Ir₃NiSb₈ (P2/m, #10)
functional: r2SCAN meta-GGA
states at the Fermi level per eV per atom of its element (Ni 3d): 0.12
states at the Fermi level per eV per atom of its element (Ir 5d): 0.26
states at the Fermi level per eV per atom of its element (Sb 5s): 0.019
states at the Fermi level per eV per atom of its element (Sb 5p): 0.29